Task: estimate the DFT (PBEsol) result for Zr3NiAl2N(211) (Fd-3m) (no spin).
Answer: surface formation energy 2.21 J/m2

Q: What does r2SCAN+rVV10 give for the (141) surface of InAl2Sb3 (Imm2)?
A: The surface formation energy is 0.79 J/m2.

Q: What does DFT (r2SCAN) give for Fe3Ni(10-11) (R-3m)?
A: The surface formation energy is 2.57 J/m2.

Q: What does r2SCAN+U give for the (140) surface plane of MnTiO3 (manganese(II) titanate) (Pnma)?
A: The surface formation energy is 1.21 J/m2.

Task: estimate the r2SCAN+rVV10 result for KSbSeS(110) (Cc).
Answer: surface formation energy 0.24 J/m2

Q: What does DFT (r2SCAN) give for the (110) surface of Sb2SiO5 (Cmc21)?
A: The surface formation energy is 0.46 J/m2.

Q: What does DFT (r2SCAN) give for the (011) surface of KPdF5 (P212121)?
A: The surface formation energy is 0.25 J/m2.

Task: estimate the DFT (r2SCAN) result for the (20-21) surface of BaGeO3 (P63cm).
Answer: surface formation energy 0.82 J/m2

Q: What does r2SCAN+rVV10 give for Pt2GeTe(010) (Pmc21)?
A: The surface formation energy is 0.48 J/m2.

Q: What does r2SCAN+rVV10 give for RbTlGa2Te3(11-1) (P2/m)?
A: The surface formation energy is 0.35 J/m2.

Task: estimate the r2SCAN+rVV10 result for TiSeS(10-11) (R3m).
Answer: surface formation energy 0.81 J/m2

Q: What does DFT (r2SCAN) give for RbLu7Ga6Si2O24(110) (C2) (remark: may be polar)?
A: The surface formation energy is 0.98 J/m2.

Q: What does DFT (r2SCAN) give for the (11-2) surface plane of BaTi6O13 (barium hexatitanate) (P-1)?
A: The surface formation energy is 0.79 J/m2.

Q: What does DFT (r2SCAN) give for Ho2Al(013) (Pnma)?
A: The surface formation energy is 1.18 J/m2.

Q: What does DFT (r2SCAN) give for BaSrY2Al2Ti2O12(110) (Cm)?
A: The surface formation energy is 1.34 J/m2.

Q: What does r2SCAN+rVV10 give for the (100) surface of (NS2)(AsF6) (C2/m)?
A: The surface formation energy is 0.18 J/m2.

Q: What does DFT (r2SCAN) give for WOI4(530) (I4/m)?
A: The surface formation energy is 0.06 J/m2.

Task: estimate the DFT (r2SCAN) result for SnGe3O8(001) (Immm).
Answer: surface formation energy 1.11 J/m2

Task: estimate the r2SCAN+rVV10 result for Cd5P2I4(22-1) (Cm).
Answer: surface formation energy 0.37 J/m2

Q: What does DFT (r2SCAN) give for RbNi2P2(001) (I4/mmm) (no spin)?
A: The surface formation energy is 0.41 J/m2.

Task: estimate the DFT (r2SCAN) result for K3Zn7InSn6Sb10(11-20) (R3c) (another cut) (remark: perhaps lowered by a distortion).
Answer: surface formation energy 0.40 J/m2

Q: What does r2SCAN+rVV10 give for MgRh2Se4(100) (Fd-3m) (remark: may be polar)?
A: The surface formation energy is 0.98 J/m2.

Q: What does r2SCAN+rVV10 give for the (11-25) surface of W2Si3As3SeS3 (P-6) (remark: may be polar)?
A: The surface formation energy is 1.01 J/m2.

Task: estimate the DFT (r2SCAN) result for Ba2CaZn2As2F4(101) (I4/mmm).
Answer: surface formation energy 0.64 J/m2